Calculated properties

We ran r2SCAN+rVV10 on ordered In0.5Ga0.5Te (I222, no. 23) (at 2 GPa) and found that its calculated electronic band gap is 0.0 eV.
We ran PET-OMat-S (machine-learned potential) on Cr3Cu (P6_3/mmc, no. 194) (remark: without LO-TO splitting) and found that its highest optical phonon frequency at Γ is 298 cm⁻¹.